Simulation summary

DFT-PBE run on monoclinic Cs4SnO4 [C2/c, No. 15] finished: net magnetic moment = 0.0 μB/atom
DFT-PBE run on KNaMgTe2 [Ima2] finished: volume = 35 Å³/atom
hybrid DFT (HSE06) run on monoclinic Y2(PO4)F3 [P21/m, No. 11] finished: calculated band gap = 7.5 eV
DFT-PBE run on FeHf2O5 [Cmcm] finished: density = 7.45 g/cm³, cohesive energy = 6.92 eV/atom
r²SCAN+rVV10 run on CsSiCl3 [R3m] finished: formation energy = -1.5 eV/atom
r²SCAN+U run on orthorhombic CuMnTeO6 [Pnn2, No. 34] finished: volume = 11 Å³/atom
DFT (r2SCAN) run on trigonal NaMnTe2 [P-3m1, No. 164] finished: calculated band gap = 0.0 eV
HSEsol run on orthorhombic NaBaAlP2 [Cmme, No. 67] finished: net magnetic moment = 0.0 μB/atom
HSEsol run on CsAuBrCl2 [I4/mmm] finished: formation energy = -1.1 eV/atom
DFT (r2SCAN) run on orthorhombic BaRh5Ge3 [Cmcm, No. 63] finished: net magnetic moment = 0.0 μB/atom
DFT-PBE run on Cs3AlBi2 [Ibam] finished: calculated least direct gap = 0.08 eV
the Bethe-Salpeter equation (on r²SCAN's bands, from HSE06's gap) run on Cs2BaSrI6 [P21/c], gap: HSE06 finished: photon energy of the first bright exciton (counted from HSE06's gap) = 4.17 eV